Simulation summary

When Ga substituting for Zn (site 2 of 2) in CaZn2O3 in P3m1 (1 in 8) is calculated with r2SCAN meta-GGA, the unit-cell edge length a is 3.392 Å, the c-axis lattice parameter is 8.302 Å, the ⟨d⟩ from the doped site to its 4 NNs is 1.920 Å and the atomic volume change ΔΩ/Ω_0 is 1.097 %. We ran r2SCAN meta-GGA on a Ca dopant on a Cr site in L12 CrPt3 (substituted fraction x = 1/8) and found that its unit-cell edge length a is 3.918 Å, its ⟨d⟩ from the doped site to its 12 NNs is 2.834 Å and its atomic volume change ΔΩ/Ω_0 is 1.832 %. We ran r2SCAN meta-GGA on V substituting for Zn (site 2 of 2) in 4H-ZnS in P63mc (1 in 16) and found that its unit-cell edge length a is 3.822 Å, its c-axis lattice parameter is 12.46 Å, its ⟨d⟩ from the doped site to its 4 NNs is 2.378 Å and its atomic volume change ΔΩ/Ω_0 is 0.675 %. When a Nb dopant on a W site in CrWN2 in Pmm2 (biaxial ε_∥ = -1.6% in (001) ∥ {10-10}_hex of the parent lattice, 12.5% Nb-doped) is calculated with DFT (PBEsol), the unit-cell edge length a is 2.694 Å, the unit-cell edge length b is 2.727 Å, the c-axis lattice parameter is 4.830 Å, the ⟨d⟩ from the doped site to its 6 NNs is 2.131 Å and the atomic volume change ΔΩ/Ω_0 is 0.195 %. We ran r2SCAN meta-GGA on a Na dopant on a Pd site in pyrite-type palladium diselenide (substituted fraction x = 1/8) and found that its unit-cell edge length a is 6.298 Å, its ⟨d⟩ from the doped site to its 6 NNs is 2.842 Å and its atomic volume change ΔΩ/Ω_0 is 2.977 %. We ran r2SCAN meta-GGA on a Se dopant on a P site (site 1 of 6) in Ga7P6As in Cm (substituted fraction x = 1/12) and found that its unit-cell edge length a is 12.88 Å, its unit-cell edge length b is 3.913 Å, its c-axis lattice parameter is 11.67 Å, its ⟨d⟩ from the doped site to its 4 NNs is 2.544 Å and its atomic volume change ΔΩ/Ω_0 is 1.601 %. When a Ta dopant on an Al site in 413 MAX phase Ti4AlN3 (doped with 25% tantalum) is calculated with r2SCAN meta-GGA, the unit-cell edge length a is 2.978 Å, the c-axis lattice parameter is 23.65 Å, the ⟨d⟩ from the doped site to its 12 NNs is 2.991 Å and the atomic volume change ΔΩ/Ω_0 is 0.926 %. When Mg substituting for Cd (site 2 of 2) in Cd2HgSe3 in R3 (1 in 8) is calculated with r2SCAN meta-GGA, the unit-cell edge length a is 7.514 Å, the c-axis lattice parameter is 21.26 Å, the ⟨d⟩ from the doped site to its 4 NNs is 2.584 Å and the atomic volume change ΔΩ/Ω_0 is -0.773 %. When a vanadium dopant on a Ge site in MnCoGe in P63/mmc (substituted fraction x = 1/12) is calculated with DFT (PBEsol) (remark: doubtful), the unit-cell edge length a is 4.018 Å, the c-axis lattice parameter is 5.001 Å, the ⟨d⟩ from the doped site to its 11 NNs is 2.530 Å and the atomic volume change ΔΩ/Ω_0 is -0.579 %. We ran r2SCAN meta-GGA on Ga5Al3Sb8 in Pm and found that its unit-cell edge length a is 7.530 Å, its unit-cell edge length b is 8.698 Å and its c-axis lattice parameter is 7.530 Å. When a Se dopant on a P site in BaInP in Pnma (substituted fraction x = 1/8) is calculated with r2SCAN meta-GGA, the unit-cell edge length a is 7.826 Å, the unit-cell edge length b is 4.995 Å, the c-axis lattice parameter is 9.487 Å, the ⟨d⟩ from the doped site to its 2 NNs is 2.935 Å and the atomic volume change ΔΩ/Ω_0 is 1.461 %. When a Ta dopant on a Zn site in wurtzite zinc telluride in P63mc (substituted fraction x = 1/18) is calculated with r2SCAN meta-GGA, the unit-cell edge length a is 4.337 Å, the c-axis lattice parameter is 7.110 Å, the ⟨d⟩ from the doped site to its 4 NNs is 2.736 Å and the atomic volume change ΔΩ/Ω_0 is 1.256 %. We ran r2SCAN meta-GGA on a two-dimensional structure of Hf2TaSe6 and found that its unit-cell edge length a is 3.674 Å, its unit-cell edge length b is 19.14 Å and its z_max − z_min of the atomic positions is 3.190 Å. When Cu3Al in Pmmn is calculated with r2SCAN meta-GGA, the unit-cell edge length a is 4.192 Å, the unit-cell edge length b is 5.159 Å and the c-axis lattice parameter is 4.457 Å. When Y substituting for W in D019 WCo3 in P63/mmc (1 in 6) is calculated with DFT (PBEsol), the unit-cell edge length a is 5.085 Å, the c-axis lattice parameter is 4.082 Å, the ⟨d⟩ from the doped site to its 12 NNs is 2.618 Å and the atomic volume change ΔΩ/Ω_0 is 2.484 %. We ran r2SCAN meta-GGA on a Pb dopant on a Ge site in InGeO3 in P-31m (substituted fraction x = 1/6) and found that its unit-cell edge length a is 5.378 Å, its c-axis lattice parameter is 6.097 Å, its ⟨d⟩ from the doped site to its 3 NNs is 2.101 Å and its atomic volume change ΔΩ/Ω_0 is 4.226 %. When Sr3Cr2O8 in C2 is calculated with r2SCAN meta-GGA, the unit-cell edge length a is 9.632 Å, the unit-cell edge length b is 5.556 Å, the c-axis lattice parameter is 7.442 Å, the ρ_calc is 4.569 g/cc, the average nearest-neighbor distance is 1.872 Å and the conventional-cell β is 115.4 degrees. When Li substituting for Pd (14-fold site) in Mg2Pd5P2 in P4/mmm (1 in 20) is calculated with r2SCAN meta-GGA, the unit-cell edge length a is 4.065 Å, the c-axis lattice parameter is 8.341 Å, the ⟨d⟩ from the doped site to its 14 NNs is 2.886 Å and the atomic volume change ΔΩ/Ω_0 is 0.084 %. When a Cl dopant on an O site (next to 2 Bi and 1 In) in InBiO4 in Cmmm (substituted fraction x = 1/16) is calculated with r2SCAN meta-GGA, the unit-cell edge length a is 6.781 Å, the unit-cell edge length b is 7.304 Å, the c-axis lattice parameter is 3.420 Å, the ⟨d⟩ from the doped site to its 3 NNs is 2.583 Å and the atomic volume change ΔΩ/Ω_0 is 5.581 %. When a Be dopant on a Sb site in rhombohedral diantimony tritelluride (substituted fraction x = 1/14) is calculated with r2SCAN+D3(BJ), the unit-cell edge length a is 4.243 Å, the c-axis lattice parameter is 31.09 Å, the ⟨d⟩ from the doped site to its 6 NNs is 3.170 Å and the atomic volume change ΔΩ/Ω_0 is -1.223 %. When a Zn dopant on a Sn site in SrCaNi4Sn2 in P-6m2 (doped with 25% zinc) is calculated with r2SCAN meta-GGA, the unit-cell edge length a is 4.292 Å, the c-axis lattice parameter is 10.11 Å, the ⟨d⟩ from the doped site to its 6 NNs is 2.491 Å and the atomic volume change ΔΩ/Ω_0 is -2.288 %. We ran r2SCAN meta-GGA on Ca6SnO8 in Fm-3m and found that its unit-cell edge length a is 9.549 Å. We ran r2SCAN meta-GGA on a Sn dopant on a Sb site in HfNb2Sb in Cmcm (doped with 25% tin) and found that its unit-cell edge length a is 4.350 Å, its unit-cell edge length b is 20.34 Å, its c-axis lattice parameter is 3.631 Å, its ⟨d⟩ from the doped site to its 9 NNs is 2.917 Å and its atomic volume change ΔΩ/Ω_0 is 0.118 %. We ran DFT (PBEsol) on SmNi2B2C in I4/mmm and found that its unit-cell edge length a is 3.596 Å, its c-axis lattice parameter is 10.06 Å, its ρ_calc is 7.699 g/cc, its average nearest-neighbor distance is 1.857 Å and its shortest interatomic contact is 1.486 Å. Experimentally, it has a = 3.623 Å (298 K). We ran r2SCAN meta-GGA on a Se dopant on a Te site in V3Te in Pm-3n (substituted fraction x = 1/8) and found that its unit-cell edge length a is 4.861 Å, its ⟨d⟩ from the doped site to its 12 NNs is 2.664 Å and its atomic volume change ΔΩ/Ω_0 is -1.328 %. When a Ga dopant on an Al site in Ti5Al2C3 in R-3m (substituted fraction x = 1/8) is calculated with r2SCAN meta-GGA, the unit-cell edge length a is 3.065 Å, the c-axis lattice parameter is 48.39 Å, the ⟨d⟩ from the doped site to its 12 NNs is 2.969 Å and the atomic volume change ΔΩ/Ω_0 is -0.188 %. We ran r2SCAN meta-GGA on Ca substituting for Ag in chalcopyrite AgGaS2 in I-42d (1 in 8) and found that its unit-cell edge length a is 5.815 Å, its c-axis lattice parameter is 10.50 Å, its ⟨d⟩ from the doped site to its 4 NNs is 2.706 Å and its atomic volume change ΔΩ/Ω_0 is 3.243 %. We ran r2SCAN meta-GGA on W2Ru5Co in Amm2 and found that its unit-cell edge length a is 4.290 Å, its unit-cell edge length b is 5.421 Å and its c-axis lattice parameter is 9.379 Å. When a Co dopant on an Al site (site 2 of 2) in D022 vanadium trialuminide (substituted fraction x = 1/27) is calculated with DFT (PBEsol), the unit-cell edge length a is 3.716 Å, the c-axis lattice parameter is 8.268 Å, the ⟨d⟩ from the doped site to its 12 NNs is 2.663 Å and the atomic volume change ΔΩ/Ω_0 is -0.941 %. When Ga3Al5As4Sb4 in P1 is calculated with DFT (PBEsol), the unit-cell edge length a is 4.193 Å, the unit-cell edge length b is 9.349 Å and the c-axis lattice parameter is 11.08 Å. When an In dopant on a Cd site (site 2 of 3) in ZnCdTe2 in P3m1 (doped with 16.7% indium) is calculated with r2SCAN meta-GGA, the unit-cell edge length a is 4.453 Å, the c-axis lattice parameter is 22.55 Å, the ⟨d⟩ from the doped site to its 4 NNs is 2.983 Å and the atomic volume change ΔΩ/Ω_0 is 1.323 %. We ran DFT (PBEsol) on Cu3NiTe4 in P-43m and found that its unit-cell edge length a is 5.634 Å.